Simulation summary

crystal; symmetry; case; theory; remark; average electron effective mass [mₑ]
C₆H₃Cl₂NO₂; P2₁/m; external pressure of 4 GPa; PBEsol+D3; -; 1.92
Fe1 Nb2 S6; Cm; -0.8% [010] uniaxial strain; r2SCAN+D3(BJ); doubtful; 0.98
Ba2ZnO3; Immm; +1% uniaxial strain along [100]; MGGAC; -; 0.63
F6 Hf1 Na2; P-31m; -; PBEsol; -; 0.57
C₆H₁₀N₄O; P-1; -; r2SCAN+D3(BJ); doubtful; 3.37
pyrochlore Sc2Si2O7; Fd-3m; -; SCAN; -; 1.80
Be1 Cd1 O4 Sn1; I-4; -; PBEsol+D3(BJ); -; 0.25
Ag1 B1 C4 N3 P1; R3m; -2.4% [11-20] uniaxial strain; HSE06; -; 3.43
C16H22O8; P-1; at 3 GPa; HSE06+D3(BJ); doubtful; 7.04
Be1 Se4 Zn3; P-43m; -; r2SCAN; -; 0.16
AgZnGaS3; Cm; +2% biaxial strain in the (001) plane, other dimensions held; mBJ; -; 0.28
Ga1 In1 N5 Sc3; Imm2; (001) biaxial strain, ε = -3%; PBEsol; -; 0.29